crystal, symmetry, system, theory, remark, ionization potential [eV]
Ca2CdAsBi (100), Cmc2_1, 6.7 Å slab, r2SCAN, -, 4.05
HBiSe2O6, Cc, "2D sheet, number of layers: 1", SCAN, doubtful, 6.49
CuTa2O6 (001), P-1, 11.9 Å slab, HSE12s, not the ground state, 6.94
Hg2Zn2S3Te (11-20), P3m1, 6.1 Å slab, r2SCAN, -, 5.71